Calculated properties

| crystal | system | functional | remark | frozen-fragment dissociation energy for loss of neutral SiH₂ [eV] |
|---|---|---|---|---|
| p(2×2)-reconstructed Si(100) slab (initially adsorbate-free, tilted dimers) with H added at a surface density of 10.2 nm⁻² | recoil ejection of SiH2 from the surface, kick along the outward normal to the group SiH2 as a whole, which has 2 Si-Si bonds to the surface and whose Si lies 1.27 Å below the highest atom, 1.18 nm² cell at 0 K | HSE06 on r²SCAN geometries | the same calculation in r2SCAN missed its lab check on differences between elements' cohesive energies | 5.07 |